Calculated properties

When the Fm-3m Ni (100)/Pm-3m SrTiO₃ (100) interface is calculated with r²SCAN+rVV10 with HSE06 band edges (remark: this method failed a lab check: a barrier's change between two metals on one substrate), the electron barrier is 0.333 eV and the hole barrier is 3.00 eV. We ran r²SCAN+rVV10 on Pnma Cr3C2(001) on Fm-3m K2Te(110) and found that its shortest distance across is 2.71 Å and its interface dipole is 2.85 eV. When VGe₂ on top of Si (100) is calculated with r²SCAN with HSE06 band edges, the electron barrier is 0.505 eV and the hole barrier is 0.614 eV. When P6₃/mmc Ru (0001)/Pm-3m MgPd (100) is calculated with r²SCAN+rVV10, the work of separation is 3.52 J/m², the shortest distance across is 2.62 Å and the contact potential is 0.667 eV. When Fm-3m SrCl₂ (111)/P6₃/mmc WS₂ (0001) is calculated with r²SCAN+rVV10, the work of separation is 0.195 J/m², the shortest distance across is 3.35 Å and the interface dipole is -0.0239 eV. When P-6m2 MoP (10-10)/Fm-3m NaF (100) is calculated with r²SCAN+rVV10, the shortest distance across is 3.32 Å and the interface dipole is 0.193 eV. We ran r²SCAN on Hf₂N₃Ta₄ (space group P4₂/mnm) and found that its density is 14.74 g/cm³, its energy above competing phases is 183 meV/atom, its cohesive energy is 7.56 eV/atom and its states at Fermi level is 0.66 per eV per atom. When Fm-3m CaO (100)/Fd-3m Si (111), coincidence cell 2 is calculated with r²SCAN+rVV10, the shortest distance across is 1.77 Å. When Gd₃Si₅ on top of AlGaSb₂ (110) is calculated with r²SCAN, the interface energy is -0.172 J/m². We ran r²SCAN+rVV10 on Fm-3m Pt (100)/P4/nmm LaCuOSe (102) (remark: this method failed a lab check: work of separation) and found that its work of separation is 2.07 J/m². When I-42d CdSiAs₂ (110)/P-4m2 HgCdTe₂ (100) [zincblende (110)] is calculated with r²SCAN+rVV10, the work of separation is 0.477 J/m², the shortest distance across is 2.48 Å and the interface dipole is 0.0764 eV. We ran r²SCAN on Na5Mg6Zn4Al5S20 (space group Pc) and found that its magnetic moment is 0.00 μB per atom. We ran r²SCAN+rVV10 with HSE06 band edges on the I4₁/amd Sn (101)/F-43m BeS (110) interface (remark: this method failed a lab check: a barrier's change between two metals on one substrate) and found that its electron barrier is 1.67 eV and its hole barrier is 2.41 eV. We ran r²SCAN+rVV10 on Pm-3m CsBr (110)/Pnma SnSe (100), coincidence cell 2 and found that its work of separation is 0.281 J/m², its shortest distance across is 3.45 Å and its interface dipole is -0.633 eV. When a TiAl (101)/Sr₂TiO₄ (001) (K2NiF4 structure) stack is calculated with r²SCAN+rVV10 (remark: this method failed a lab check: a work of adhesion's change between two substrates), the work of separation is 1.49 J/m², the work of adhesion (at most twice the metal's surface energy) is 1.49 J/m² and the contact angle is 106 degrees. When Cmcm YBO₃ (100)/I-42d CuInSe₂ (101) is calculated with r²SCAN+rVV10, the work of separation is 0.909 J/m², the shortest distance across is 2.18 Å and the interface dipole is -1.80 eV.